Simulation summary

formula & space group & system & functional & result \\
\hline
monoclinic Au3Sn6BiSb2 & #12 & ε_[001] = -1.5%, uniaxial & MVS & DOS within ~0.4 eV of EF 0.406 states/eV per atom \\
tetragonal Pd2Ni4ZnCd5 & #139 & 3 GPa & LDA (VWN) & DOS within ~0.4 eV of EF 0.417 states/eV per atom \\
monoclinic Cd2PdPtH8 & #12 & - & PBEsol & DOS within ~0.4 eV of EF 0.061 states/eV per atom \\
tetragonal HfSe & #129 & - & r2SCAN & DOS within ~0.4 eV of EF 0.434 states/eV per atom \\
monoclinic LaY3Ni4 & #8 & - & LDA & DOS within ~0.4 eV of EF 0.783 states/eV per atom \\
orthorhombic RuIr2 & #63 & lattice parameters set to RuCu2 values & r²SCAN+SOC & DOS within ~0.4 eV of EF 0.833 states/eV per atom \\
Hf2CuAg & Cmm2 & - & HSE06 & DOS within ~0.4 eV of EF 0.434 states/eV per atom; formation energy referenced to the P4/nmm phases of HfCu and HfAg 12.13 meV per atom \\
tetragonal La2CoIrGe2 & #115 & - & PBEsol+SOC & DOS within ~0.4 eV of EF 0.734 states/eV per atom; max. atomic spin moment ms 0.670 μB; magnitude of the largest atomic orbital magnetic moment 0.002 μB \\